{"compound": "YScCu", "space_group": "P4/nmm", "method": "GGA-PBEsol", "lowest optical-branch frequency at the BZ center (negative for an imaginary mode) [1/cm]": 82.55}
{"compound": "cubic Ti₃Sn", "space_group": "Pm3̄m", "method": "WC", "N(E) within ~0.4 eV of E_F [states/eV per atom]": 1.468}
{"compound": "hexagonal BaRuO₃ (barium ruthenate)", "space_group": "P6₃mc", "system": "F_O, x_F = 16.7%", "method": "vdW-DF3-opt2", "N(E) within ~0.4 eV of E_F [states/eV per atom]": 0.535}
{"compound": "orthorhombic LaAuCuGa₂", "space_group": "Cmme", "system": "Zn_Au, 1 in every 6 substituted", "method": "HISS", "N(E) within ~0.4 eV of E_F [states/eV per atom]": 0.406}
{"compound": "trigonal Co₃PtNi₂", "space_group": "P3m1", "system": "(112̄0) facet, 5.1 Å thick film", "method": "HSE06", "maximum site-projected spin moment [Bohr magnetons]": 2.349}
{"compound": "BiSbSe2Te", "space_group": "P-1", "system": "Br substituting for Se (next to 2 Bi and 1 Sb), 1 in 12", "method": "LDA", "remark": "doubtful: it includes the strain energy of another functional's geometry", "substitution energy [eV]": -0.37}
{"compound": "trigonal BaIrGeO₆", "space_group": "P312", "system": "(112̄0) facet, 5.1 Å thick film", "method": "HSE06", "remark": "not the ground state", "calculated electronic band gap [eV]": 2.50}
{"compound": "trigonal Sc₃HfSn₂C₂", "space_group": "P3m1", "system": "(112̄0) facet, 6.7 Å thick film", "method": "optB88-vdW", "remark": "doubtful: it includes the strain energy of another functional's geometry", "surface energy σ [J m⁻²]": 1.86}
{"compound": "KAuSe", "space_group": "Cmcm", "system": "Mg substituting for Au, 1 in 8", "method": "HSE06", "remark": "doubtful: a missing or small moment may come from starting with too little spin, or none", "calculated largest gap near E_F [eV]": 1.225, "calculated HOMO-LUMO gap [eV]": 0.000}
{"compound": "rhombohedral KScSeTe", "space_group": "R3m", "method": "PET-OMAD-S+D3(BJ) (machine-learned potential)", "C44 [GPa]": 31.71, "Poisson's ratio (Voigt–Reuss–Hill average)": 0.245, "longitudinal sound velocity v_l (polycrystalline) [km s⁻¹]": 4.133, "transverse wave speed c_T in a polycrystalline solid [km s⁻¹]": 2.402, "elastic-constant Debye temperature T_D [K]": 265.7}
{"compound": "Y3Rh2AgIn3", "space_group": "P-62m", "system": "Pb substituting for In, 16.7% Pb", "method": "r²SCAN", "a-axis length [angstrom]": 7.726, "c [angstrom]": 3.816, "mean dopant–neighbour distance over the 4 closest atoms [angstrom]": 2.879, "lattice volume change on a per-atom basis [%]": 0.685}
{"compound": "monoclinic In₄Al₃AsSb₆", "space_group": "Cm", "system": "neutral Asᵢ, periodic cell with 42 atoms", "method": "mTASK", "remark": "doubtful: the moment doesn't fit the electron count, so bands are partly filled on this k-mesh", "total magnetic moment per cell [Bohr magnetons]": 0.528, "maximum site-projected spin moment [Bohr magnetons]": 0.070}
{"compound": "monoclinic LaYRh₂Ge₄", "space_group": "C2/m", "system": "Si_Ge (site 2 of 3), 1 in every 16 substituted", "method": "PET-OMAD-S (machine-learned potential)", "substitution energy [eV]": -0.03}
{"compound": "orthorhombic Hf₃Co₂Cu₂Au", "space_group": "Ama2", "method": "GGA-PBEsol", "N(E) within ~0.4 eV of E_F [states/eV per atom]": 0.710, "enthalpy of mixing ΔH_mix from the P6̄2m end members Hf₃Co₂Au₃ and Hf₃Co₂Cu₃ [meV/atom]": -9.183}
{"compound": "monoclinic PdZrWSe₆", "space_group": "Cm", "method": "rVV10", "bulk elastic modulus [GPa]": 42}
{"compound": "cubic NbCr₄Ga", "space_group": "F4̄3m", "system": "neutral Cr_Ga, 24-atom host supercell, chemical potentials taken from the elemental phases", "method": "AM05", "remark": "doubtful: it includes the strain energy of another functional's geometry", "defect formation enthalpy ΔH_f [eV]": 1.06}